Computed values

Calculations on TiMoCoAl in Pmmm (+1.5% (010) biaxial strain) with GGA-PBE yield a DOS near EF (about ±0.2 eV) of 1.129 states/eV per atom, a mean magnitude of the group velocity on the Fermi surface of 2.926 10⁵ m/s, a strain-induced change in total energy of 5.169 meV per atom and an avg. in-plane stress (+ = tension) of 4.017 GPa.

With PW91, we obtain for Hg₃Bi₂ in Pn3̄m (remark: doubtful) a DOS near EF (about ±0.2 eV) of 0.572 states/eV per atom.

Calculations on MnCoPd₂ in Pmmm (+1% strain along [001], no Poisson relaxation) with AM05 yield a DOS near EF (about ±0.2 eV) of 0.874 states/eV per atom, a mean magnitude of the group velocity on the Fermi surface of 2.927 10⁵ m/s, a spin polarization near the Fermi level of -60.40 %, a max. atomic spin moment ms of 3.576 Bohr magnetons, a strain-induced change in total energy of 1.313 meV per atom and a uniaxial stress (tension positive) of 3.184 GPa.

With GGA-PBE, we obtain for φ-AgIn2 in I4/mcm (+1.6% biaxial strain in the (001) plane, other dimensions held) (remark: doubtful: the k-mesh, or the interpolation on it, may be too coarse) a DOS near EF (about ±0.2 eV) of 0.439 states/eV per atom, a strain-induced change in total energy of 4.280 meV per atom and an avg. in-plane stress (+ = tension) of 1.627 GPa.

Calculations on Mn2STe in P21/m (-2.4% uniaxial strain along [001], other dimensions held) with GGA-PBE (remark: doubtful) yield a DOS near EF (about ±0.2 eV) of 0.117 states/eV per atom.

With DFT-LDA, we obtain for a nanosheet of TiSeTe (uniaxial Δa/a0 = +2% at fixed transverse dimensions, with a the shortest lattice vector) a DOS near EF (about ±0.2 eV) of 0.440 states/eV per atom, a strain-induced change in total energy of 2.430 meV per atom and a σ2D (uniaxial, tensile positive) of 1.076 N/m.

Calculations on Sr₂PdZnSi₆ in Cm with GGA-PBEsol yield a DOS near EF (about ±0.2 eV) of 0.244 states/eV per atom.

Calculations on OsTcO₆ in P4/mmm (uniaxially strained by +1.5% along [001]) with GGA-PBE yield a DOS near EF (about ±0.2 eV) of 0.304 states/eV per atom.

Calculations on MgSc₂Ga₂ in P4/mbm (+1.5% (001) biaxial strain) with GGA-PBEsol yield a DOS near EF (about ±0.2 eV) of 0.781 states/eV per atom and an avg. in-plane stress (+ = tension) of 0.986 GPa.

Calculations on FeRuNi₂ in Fm3̄m with GGA-PBE (remark: not the ground state; doubtful) yield a DOS near EF (about ±0.2 eV) of 1.493 states/eV per atom, a mean magnitude of the group velocity on the Fermi surface of 1.852 10⁵ m/s, a spin polarization near the Fermi level of -0.16 % and a max. atomic spin moment ms of 2.732 Bohr magnetons.

Calculations on Hf4Al2CN in P-3m1 (+1.5% biaxial strain in the (0001) plane) with DFT-LDA yield a DOS near EF (about ±0.2 eV) of 0.341 states/eV per atom, a strain-induced change in total energy of 6.178 meV per atom and an avg. in-plane stress (+ = tension) of 4.343 GPa.

Calculations on PtPdSi₂ in Pmc2₁ (shear strain of +4.5% between the [010] and [100] directions) with SCAN yield a DOS near EF (about ±0.2 eV) of 0.251 states/eV per atom.

Calculations on W₂O₃Te₃ in Cmm2 (pressure: 4 GPa) with RPBE (remark: doubtful) yield a DOS near EF (about ±0.2 eV) of 0.088 states/eV per atom.

With vdW-DF-cx, we obtain for CoPt3GeSi3 in Pm (-1% biaxial strain in the (010) plane) a DOS near EF (about ±0.2 eV) of 0.281 states/eV per atom, a strain-induced change in total energy of 2.133 meV per atom and an avg. in-plane stress (+ = tension) of -2.222 GPa.

With AM05, we obtain for AlNi in R3̄m (with the lattice vectors of AlCu) a DOS near EF (about ±0.2 eV) of 0.497 states/eV per atom, a mean magnitude of the group velocity on the Fermi surface of 5.366 10⁵ m/s and a max. atomic spin moment ms of 0.000 Bohr magnetons.

With GGA-PBEsol, we obtain for rutile iridium oxide a DOS near EF (about ±0.2 eV) of 0.483 states/eV per atom and an energy relative to the Pa3̄ phase of -69.23 meV per atom.

Calculations on NbCo3 in Pm-3m (on the lattice of NbRu3) with GGA-PBEsol yield a DOS near EF (about ±0.2 eV) of 1.016 states/eV per atom, a mean magnitude of the group velocity on the Fermi surface of 2.103 10⁵ m/s, a spin polarization near the Fermi level of -86.71 %, an isotropic shear modulus μ (Hill approximation) of 56.57 GPa, a VRH Young's modulus of 138.3 GPa and a second-order elastic constant C11 of 127.5 GPa.

Calculations on Li₂AgIn in F4̄3m with DFT-LDA yield a DOS near EF (about ±0.2 eV) of 0.308 states/eV per atom, a mean magnitude of the group velocity on the Fermi surface of 10.56 10⁵ m/s, an isotropic shear modulus μ (Hill approximation) of 23.48 GPa, a VRH Young's modulus of 62.18 GPa, a second-order elastic constant C11 of 70.20 GPa and a second-order elastic constant C12 of 53.15 GPa.

With r²SCAN, we obtain for TaPbSe₂ in P6̄m2 (uniaxially strained by -1% along [112̄0]) a DOS near EF (about ±0.2 eV) of 0.393 states/eV per atom, a mean magnitude of the group velocity on the Fermi surface of 5.511 10⁵ m/s, a strain-induced change in total energy of 0.711 meV per atom and a uniaxial stress (tension positive) of -1.118 GPa.

Calculations on gold in Fm3̄m with PW91 yield a DOS near EF (about ±0.2 eV) of 0.281 states/eV per atom and a mean magnitude of the group velocity on the Fermi surface of 13.49 10⁵ m/s.

Calculations on CdI2-type palladium ditelluride (+0.8% (0001) biaxial strain) with GGA-PBE yield a DOS near EF (about ±0.2 eV) of 0.485 states/eV per atom, a mean magnitude of the group velocity on the Fermi surface of 6.497 10⁵ m/s, a strain-induced change in total energy of 1.052 meV per atom and an avg. in-plane stress (+ = tension) of 0.843 GPa.

With GGA-PBE, we obtain for Pt₃Cu in Pmmm (pressure: 10 GPa) a DOS near EF (about ±0.2 eV) of 1.334 states/eV per atom.

Calculations on CoAu₂AgSn₄ in P2/m with GGA-PBEsol yield a DOS near EF (about ±0.2 eV) of 0.528 states/eV per atom, a spin polarization near the Fermi level of -6.78 % and a max. atomic spin moment ms of 0.335 Bohr magnetons.

Calculations on a nanosheet of HfVSe₂Te₂ with GGA-PBEsol yield a DOS near EF (about ±0.2 eV) of 0.536 states/eV per atom, a spin polarization near the Fermi level of 70.28 % and a max. atomic spin moment ms of 1.447 Bohr magnetons.

Calculations on TiTaMo₂ in P4/mmm with r²SCAN yield a DOS near EF (about ±0.2 eV) of 1.237 states/eV per atom and a mean magnitude of the group velocity on the Fermi surface of 4.568 10⁵ m/s.

With DFT-LDA, we obtain for V₄P in Pm3̄m (remark: doubtful) a DOS near EF (about ±0.2 eV) of 1.637 states/eV per atom.

With GGA-PBE, we obtain for FeCo₃ in Pmmm a DOS near EF (about ±0.2 eV) of 0.965 states/eV per atom, a mean magnitude of the group velocity on the Fermi surface of 3.134 10⁵ m/s, a spin polarization near the Fermi level of -54.74 % and a max. atomic spin moment ms of 2.461 Bohr magnetons.

With r2SCAN+rVV10, we obtain for AlP₃N₄ in Pmm2 a DOS near EF (about ±0.2 eV) of 0.243 states/eV per atom.

With GGA-PBEsol, we obtain for AgCuSe in P4/nmm (remark: doubtful) a DOS near EF (about ±0.2 eV) of 0.099 states/eV per atom.

With r2SCAN+rVV10, we obtain for hexagonal close-packed lithium (+2% strain along [112̄0], no Poisson relaxation) a DOS near EF (about ±0.2 eV) of 0.459 states/eV per atom, a mean magnitude of the group velocity on the Fermi surface of 8.417 10⁵ m/s, a strain-induced change in total energy of 0.570 meV per atom and a uniaxial stress (tension positive) of 0.330 GPa.

Calculations on CuInSi in I4mm with rev-vdW-DF2 (remark: doubtful) yield a DOS near EF (about ±0.2 eV) of 0.432 states/eV per atom and a mean magnitude of the group velocity on the Fermi surface of 10.22 10⁵ m/s.

Calculations on FeNiB₂ in Pmc2₁ (+2.25% (001) biaxial strain) with GGA-PBEsol (remark: doubtful) yield a DOS near EF (about ±0.2 eV) of 0.171 states/eV per atom.